Simulation summary

PBEsol + spin-orbit coupling + Landauer transport predicts that the Σ9 (552)/(-1-12)[1-10] asymmetric tilt grain boundary in bcc W (remark: the same calculation in r2SCAN missed its lab check) has a resistance–area product (RA) of 1.78 fΩ m², an average probability that an electron coming from the (552) grain is reflected of 57.9 %, an average probability that an electron coming from the (-1-12) grain is reflected of 58.3 % and a ballistic Landauer conductance per unit area of 0.3261 ×10¹⁵ S/m².
r2SCAN + Landauer transport gives the asymmetric 46.4° grain boundary (12 -11 5)/(16 -3 -5) (Σ29) in fcc Rh (remark: this method missed its lab check) a resistance–area product (RA) of 0.418 fΩ m², an average probability that an electron coming from the (12 -11 5) grain is reflected of 48.1 %, an average probability that an electron coming from the (16 -3 -5) grain is reflected of 50.2 % and a ballistic Landauer conductance per unit area of 1.177 ×10¹⁵ S/m².
LAK + Landauer transport predicts that the (31-43) twinning boundary in Ru (hcp) (remark: the same calculation in r2SCAN missed its lab check) has a resistance–area product (RA) of 0.604 fΩ m², an average reflection probability R of 49.3 % and a ballistic Landauer conductance per unit area of 0.8166 ×10¹⁵ S/m².